First-principles data

CrOF in P-3, scheme: MBD-FI, parts: layers
functional: HSE06+TS (on r2SCAN+U+rVV10's structures, with its gain from restacking)
interlayer binding energy at the HSE06+TS level: 31.4 meV/Å²

Cs5H4 in P-3m1, #164, scheme: MBD-FI, parts: layers
functional: HSE06+TS (on r2SCAN+rVV10's structures)
remark: unreliable with an alkali metal
interlayer binding energy at the HSE06+TS level: 91.4 meV/Å²

GeNF in P-3m1, scheme: MBD-FI, parts: layers
functional: HSE06+TS
interlayer binding energy at the HSE06+TS level: 21.0 meV/Å²

BiReO5 in P-1, #2, scheme: MBD-FI, parts: layers
functional: HSE06+TS (on r2SCAN+rVV10's structures)
interlayer binding energy at the HSE06+TS level: 19.6 meV/Å²

Na2Ge(OH)6 in R-3, #148, scheme: MBD-FI, parts: layers
functional: HSE06+TS (on r2SCAN+rVV10's structures, with its gain from restacking)
remark: unreliable with an alkali metal
interlayer binding energy at the HSE06+TS level: 54.0 meV/Å²

LiBiO2(OH)2 in C2/m, #12, scheme: MBD-FI, parts: layers
functional: HSE06+TS (on r2SCAN+rVV10's structures)
remark: unreliable with an alkali metal
interlayer binding energy at the HSE06+TS level: 67.7 meV/Å²

TaHS2 in P-62c, scheme: MBD-FI, parts: layers
functional: HSE06+TS (on r2SCAN+rVV10's structures)
interlayer binding energy at the HSE06+TS level: 27.1 meV/Å²

HgCo3Si4O11Cl2 in Cm, #8, scheme: MBD-FI, parts: layers
functional: HSE06+TS (on r2SCAN+U+rVV10's structures)
interlayer binding energy at the HSE06+TS level: 16.2 meV/Å²

NaSbO2(OH)2 in C2/m, scheme: MBD-FI, parts: layers
functional: HSE06+TS (on r2SCAN+rVV10's structures)
remark: unreliable with an alkali metal
interlayer binding energy at the HSE06+TS level: 62.1 meV/Å²

Al4Cr5Se12 in P2/m, scheme: MBD-FI, parts: layers
functional: HSE06+TS (on r2SCAN+rVV10's structures)
interlayer binding energy at the HSE06+TS level: 21.4 meV/Å²

PdPt2RhSe4I2F2 in P1, #1, scheme: MBD-FI, parts: layers
functional: HSE06+TS
interlayer binding energy at the HSE06+TS level: 12.0 meV/Å²

Sn2TeSe in Pmc2_1, #26, scheme: MBD-FI, parts: layers
functional: HSE06+TS (on r2SCAN+rVV10's structures)
interlayer binding energy at the HSE06+TS level: 30.2 meV/Å²

LiOH in P4/nmm, #129, scheme: MBD-FI, parts: layers
functional: HSE06+TS (on r2SCAN+D4's structures)
interlayer binding energy at the HSE06+TS level: 104.4 meV/Å²

LiSbSeS in Pnma, #62, scheme: MBD-FI, parts: layers
functional: HSE06+TS (on r2SCAN+rVV10's structures)
remark: unreliable with an alkali metal
interlayer binding energy at the HSE06+TS level: 53.8 meV/Å²

As2Te3 in P-31c, #163, scheme: MBD-FI, parts: layers
functional: HSE06+TS (on r2SCAN+rVV10's structures)
interlayer binding energy at the HSE06+TS level: 14.8 meV/Å²

LiSn2O3(OH)3 in Cm, #8, scheme: MBD-FI, parts: layers
functional: HSE06+TS (on r2SCAN+rVV10's structures)
remark: unreliable with an alkali metal
interlayer binding energy at the HSE06+TS level: 92.6 meV/Å²